HSE06@PBE run on Hf2SnGeO8 (Immm), +1.2% uniaxial strain along [100] finished: theoretical band gap = 3.77 eV
PBE run on NaMnAsO4 (Pnma, #62), sheared by +2.4% between the [010] and [100] axes (remark: not the ground state) finished: theoretical band gap = 0.73 eV
TASK run on Sc3C2Br (P-3m1, #164), with the lattice vectors of Sc3C2Cl finished: theoretical band gap = 1.09 eV
PBE run on IrCo3 (P-6m2, #187), biaxial ε_∥ = -2%, (0001) plane finished: theoretical band gap = 0.00 eV
HSE06@PBE run on WMoS3Se (Cm, #8), ε_biax = +1.5% in the (100) plane, all other strains zero finished: theoretical band gap = 1.18 eV
PBE0@PBE run on Sn2SSe3 (P-3m1, #164), biaxial ε_∥ = +3%, (0001) plane finished: theoretical band gap = 1.38 eV
vdW-DF-cx run on Sr2Zr2Se3Te3 (Amm2, #38), with the lattice vectors of Ba2Zr2Se3Te3 finished: theoretical band gap = 0.00 eV
HSEsol run on LaInO3 (R-3c, #167) finished: theoretical band gap = 4.43 eV